Calculated properties

In2GaAl2B3P8 (P222, orthorhombic) by DFT-LDA (remark: doubtful: it includes the strain energy of another functional's geometry) => ΔE_mix vs. P222 Ga3Al2B3P8 and P222 In3Al2B3P8 8.628 meV/atom